First-principles data

MoAl (110) in Fd-3m, No. 227, thickness t = 8.7 Å by HSEsol → density of electronic states g(E) within roughly 0.2 eV on either side of the Fermi level 0.460 states/eV per atom
Sr2AlO4 in I4/mmm by SevenNet-l3i5 (machine-learned potential) → formation energy -2.67 eV/atom
Pt2Pd8Sn in C2/m, (001) surface, 5.9 Å film by DFT-HSE06 → density of electronic states g(E) within roughly 0.2 eV on either side of the Fermi level 0.639 states/eV per atom
IrSbTe (001) in P2<sub>1</sub>3, No. 198, thickness t = 6.4 Å by DFT-PBEsol → IP 4.76 eV
ScGeBiTe<sub>4</sub> in R3m, No. 160, two-dimensional (2D) nanosheet, 1 layer thick by DFT-HSE06 (remark: doubtful) → electron affinity 4.90 eV
NbRhSb (110) in F-43m, No. 216, thickness t = 6.5 Å by DFT-HSE06 (remark: doubtful: it includes the strain energy of another functional's geometry) → E<sub>surf</sub> 1.24 J/m²
MgCdZn<sub>8</sub>Te<sub>10</sub> in P1, No. 1, neutral zinc-site vacancy (V<sub>Zn</sub>) (site 2 of 8), supercell size: 40 atoms, reference: pure elements by DFT-r2SCAN → formation energy E<sub>f</sub> 2.66 eV
V8Co in I4/mmm by DFT-PBEsol (remark: without LO-TO splitting) → ω<sub>max</sub>(Γ) 304 cm^-1
MnCu2Ga in Fm-3m, (110) surface, 4.1 Å film by DFT-HSE06 → calculated E<sub>g</sub> 0.00 eV
CuBC4N4 in P-43m, Cd substituting for B, 1 in 4 by DFT-r2SCAN → total spin magnetic moment of the cell 1 μ_B, maximum site-projected spin moment 0.214 μ_B
CaMg<sub>2</sub>Hf<sub>9</sub>N<sub>3</sub> in P-3m1, No. 164 by DFT-r2SCAN → volume per atom 18.1 Å³/atom
BaRuAs in P4/nmm by DFT-r2SCAN → C<sub>33</sub> 31.75 GPa, C<sub>44</sub> 5.04 GPa, Voigt-Reuss-Hill Poisson ratio ν<sub>VRH</sub> 0.260